crystal & space group & case & theory & result \\
\hline
WSSe & P-3m1, No. 164 & -1.5% biaxial strain in the (0001) plane & GFN1-xTB (tight binding) & strain-induced change in total energy 5.720 meV atom⁻¹; mean in-plane stress (negative in compression) -3.474 GPa \\
Zr$_2$Ti$_4$NbN$_7$ & R-3m, No. 166 & - & PBE & V/N 10.5 Å³/atom \\
ZrNb$_3$Si$_4$ & Pm, No. 6 & - & PET-MAD-S 1.6 (machine-learned potential) & formation energy -0.74 eV/atom \\
Ga$_4$Al$_3$N$_4$As$_3$ & Cm, No. 8 & on the lattice of Ga4Al3N4P3 & LDA & electronic density of states near the Fermi level (within about 0.4 eV) 0.068 states/eV per atom \\